- amorphous InGaZnO4 (cooled at 270 K/ps), O atom (bonded to 1 In and 2 Ga; 3.49 Å from the defect) at an O vacancy holding one H (charge -1; as H on metal; the missing O was bonded to 1 In and 2 Ga; nearest metals Ga at 1.7 Å, Ga at 1.8 Å, In at 2.5 Å, Ga at 3.4 Å and Zn at 3.4 Å): HSE06 on r2SCAN geometries (remark: such values missed their lab check; a learned potential made the glass; metals trap two of the electrons, and in HSE06 such forms are almost never as stable as charge +1; includes a lasting rearrangement of the glass) quadrupole coupling C_Q of ¹⁷O 6.46 MHz
- P-doped silica glass (PSG, atomic P/Si = 1/8, Si₃₂P₄O₇₄ supercell), reaction P-O + NH3 → P-NH2 + H-O of one molecule with one P-O bond, single 1.59 Å bond picked for low TS energy, attacked P 4-fold coordinated by O, leaving O 2-fold coordinated by P, bond angle at that O 132°: rev-vdW-DF2 on r2SCAN+rVV10 geometries (remark: the same calculation in r2SCAN+rVV10 missed its lab check on reaction energies; the glass is a bond-switching model) reaction energy (from the free gas and the empty glass, negative if favourable) 0.00 eV
- TiB₂ in P6/mmm, vacancy-mediated molybdenum diffusion, Ti-site substitutional–vacancy pair, vacancy also on the Ti site: optB86b-vdW on r2SCAN geometries (remark: the same calculation in r2SCAN missed its lab check; may not be converged with the cell's size) activation energy of diffusion at a fixed vacancy concentration 6.68 eV
- a free-standing (110) film of 7 cation layers cut from cubic (Fm-3m) HfO2, bare, held to its symmetry: r2SCAN+rVV10 (remark: the same calculation in HSE06 missed its lab check; keeps its phase only while its symmetry is held; the k-mesh can miss a band edge) ionisation energy (from the bulk band edge, mean of both faces) 5.59 eV
- gas-phase ion-pair formation e⁻ + C2F5CH=CH2 → CH2CHCF2⁺ + CF3⁻ + e⁻, parent molecule: 3,3,4,4,4-pentafluoro-1-butene: ωB97M-V//ωB97X-D3(BJ) (remark: not checked against measurements) thermochemical threshold energy at 0 K 9.41 eV
- clean (111) surface of copper, inhibitor layer of butylsilane (bound by SiH3(nBu) → SiC4H11* + ½ H2), lateral cell area: 1.48 nm²: rev-vdW-DF2//r2SCAN+rVV10 (remark: r2SCAN+rVV10 missed its lab check on layers' densities and losses) reaction energy per added molecule (from 0 to 0.7 per nm²) -0.78 eV, reaction energy per added molecule (from 0.7 to 1.3 per nm²) -0.80 eV, reaction energy per added molecule (from 1.3 to 2 per nm²) -1.00 eV, reaction energy per added molecule (from 2 to 2.7 per nm²) -0.81 eV, reaction energy per added molecule (from 2.7 to 3.4 per nm²) -0.72 eV, reaction energy per added molecule (from 3.4 to 4 per nm²) -0.96 eV
- a-InGaZnO (In:Ga:Zn = 2:1:1), O atom (bonded to 4 In; 2.96 Å from the defect) at interstitial H (charge -1; as a hydroxyl; nearest metals Ga at 2.4 Å, In at 2.7 Å, In at 2.7 Å, In at 2.8 Å and In at 2.8 Å): LAK on r2SCAN geometries (remark: such values missed their lab check; a learned potential made the glass; metals trap two of the electrons, and in HSE06 such forms are almost never as stable as charge +1) quadrupole coupling C_Q of ¹⁷O 1.91 MHz
- isolated slab of 10 cation layers cleaved from bulk rutile TiO₂ (P42/mnm) along the (001) plane, 2×2 supercell, 2 H₂O adsorbed on each surface per 84 Å² cell: one-shot HSE06 on r2SCAN+rVV10 orbitals and geometries (remark: not checked against measurements; sensitive to the arrangement of H) change in ionisation energy from the bare film (from the bulk band edge, mean of both faces) 1.10 eV